Calculations on trigonal Sc5YN6 (scandium yttrium nitride) (P-3m1, trigonal) with r²SCAN yield a bulk modulus B of 203 GPa.
Calculations on orthorhombic Sr2Ru4GaGeAs2 (Amm2, orthorhombic) with PET-OMat-S (machine-learned potential) yield a bulk modulus B of 73 GPa.
With PBEsol, we obtain for orthorhombic Cs2MgI3Br (Immm, orthorhombic) a bulk modulus B of 15 GPa.
Calculations on cubic ScPdZnSn intermetallic (F-43m, cubic) with PET-MAD-S 1.6 (machine-learned potential) yield a bulk modulus B of 90 GPa.
With PET-MAD-S 1.6 (machine-learned potential), we obtain for orthorhombic SrCaMg4Zn2Sn2 (Amm2, orthorhombic) a bulk modulus B of 40 GPa.
With SevenNet-l3i5 (machine-learned potential), we obtain for tetragonal Ti4Ag intermetallic (I4/mmm, tetragonal) a bulk modulus B of 107 GPa.
With PBEsol, we obtain for hexagonal BaCdSn intermetallic (P6_3mc, hexagonal) a bulk modulus B of 36 GPa.
Calculations on Y2TaNbO8 (C2) with PET-OMAD-S (machine-learned potential) yield a bulk modulus B of 155 GPa.